Computed values

DFT (LDA) gives Ta,N-codoped polar orthorhombic ZrO2 (Pca2₁) with Ta on 6.25% of cation sites and N on 3.12% of anion sites (0 GPa, one Zr30Ta2O62N2 quasirandom supercell, spatially uniform +P to −P switching, cross-plane oxygen motion through Pbcm) (remark: not checked against measurements) a polarization reversal barrier of 133.2 meV per formula unit, a ΔE between final and initial polarization states, E_final − E_initial, with dopants kept on their original sites of 4.7 meV per formula unit and a P_sp (half the switching charge along c) of 66.2 μC/cm2.
rev-vdW-DF2//r2SCAN+rVV10 predicts that the etch step *In + *AsH2 + HF(g) → *In-F + AsH3(g) (HF turning AsH2 into AsH3; once the site has reacted with 2 HF) on adsorbate-free InAs(110) (in-plane cell area of 1.57 nm²) (remark: not checked against measurements; a higher saddle may lie on the way; the saddle covers only a later part of the step) has an activation energy from the adsorbed state of 0.29 eV, a barrier height relative to the separated reactants of -0.30 eV and an overall E_a (max. rise from any state to a later one, incl. desorption) of 1.05 eV.
DFT (r2SCAN) predicts that a Si dangling bond (backed by two Si and one Ge, a centre of the Pb family) with added S near the interface of Si0.75Ge0.25(001)/SiO2 interface with Si0.75Ge0.25 pseudomorphically strained to Si (z = 0.9 Å into Si0.75Ge0.25, with z = 0 at interface 1) (remark: one site in one model; one charge is only metastable; a lower structure may be missing; the passivant also bonds to other atoms; the defect moves or rebonds away from this site; the same calculation in HSE06 missed its lab check) has a defect transition level (+1/0) above E_V of Si0.75Ge0.25 of -0.17 eV.
HSE06-D3(BJ)//r2SCAN+rVV10 predicts that the reaction H2S(g) → SH* + H* (dissociative adsorption) at facing atoms of two dimer rows (bare Si and bare Si) on clean Si(001)-2×1 (2.36 nm² cell) (remark: not checked against measurements; a state with two lone dangling bonds may have a lower, spin-polarized form) has a reaction energy from separated reactants to product of -2.40 eV.